PtPd5As (P4/mmm), aluminum substituting for arsenic (Al(As)), site fraction 1/4; r²SCAN; unit cell dimension a 3.953 angstrom; cell length c 6.984 angstrom; average of the 8 shortest interatomic distances from the doping site 2.477 angstrom; relative change in volume per atom -0.353 %
Mn2Pt9Pd (P4/mmm), neutral platinum vacancy defect (Vac(Pt)) (site 1 of 4), 48-atom supercell, referenced to the pure elements; MACE-MPA-0 (machine-learned potential); defect formation enthalpy ΔH_f 1.5 eV
(010) Sr2CaGa2Ge2 surface (Immm), 6.9 Å thick; PET-OMat-S (machine-learned potential); γ_surf 0.7 J/m²
LiInSe2 (I41/amd), chlorine substituting for selenium (Cl(Se)), site fraction 1/16; r²SCAN; unit cell dimension a 5.592 angstrom; cell length c 11.21 angstrom; average of the 6 shortest interatomic distances from the doping site 2.863 angstrom; relative change in volume per atom -0.586 %
4M-YSeF, iodine substituting for selenium (I(Se)) (site 4 of 4), site fraction 1/16; MS0; computed max. energy gap near E_F 2.683 eV; computed energy gap between occupied and unoccupied states 0.000 eV
AlSe (P63mc), As substituting for Se (site 4 of 4), 1 in 24; rVV10; energy of substitution 1.7 eV
(010) LiC2HO2 surface (P-1), 9.4 Å thick; GGA-PBEsol; computed band-gap energy 2.9 eV
Sr2Zn4AlGe3 (P-4m2), neutral strontium vacancy defect (Vac(Sr)), 30-atom supercell, referenced to the pure elements; HSE (remark: doubtful: it includes the strain energy of another functional's geometry); defect formation enthalpy ΔH_f 3.0 eV
Mg5Al9 (R-3m); r²SCAN; mean density of states in a window of roughly ±0.4 eV centred on E_F 0.389 states/eV per atom
Pd2SeS3 (Pc), 2D sheet, 2-layer-thick film; r2SCAN+rVV10; ionisation energy 5.2 eV
CeRuSn (C2/m), (010) surface, 4.8 Å film; r²SCAN; average nearest-neighbour interatomic distance 2.356 angstrom; slab thickness between the outermost nuclei 3.113 angstrom; minimum interatomic distance 2.165 angstrom
LaO2 (P-1); rMS-RPBEl; mean density of states in a window of roughly ±0.2 eV centred on E_F 0.767 states/eV per atom
A15 Nb3Au, lutetium substituting for niobium (Lu(Nb)), site fraction 1/24; r²SCAN; mean density of states in a window of roughly ±0.4 eV centred on E_F 1.069 states/eV per atom
Hf4Pt3Au (Pm), mercury substituting for gold (Hg(Au)), site fraction 1/4; GGA-PBEsol; energy of substitution 1.0 eV
Fe5Pt3 (Cmmm); GGA-PBEsol; mean density of states in a window of roughly ±0.4 eV centred on E_F 1.020 states/eV per atom; spin polarization P close to the Fermi level -30.35 %; largest single-site spin moment (m_max) 2.775 μ_B
ilmenite-type ZnSiO3 (R-3), arsenic substituting for silicon (As(Si)), site fraction 1/8; GGA-PBEsol; computed max. energy gap near E_F 2.240 eV; computed energy gap between occupied and unoccupied states 0.000 eV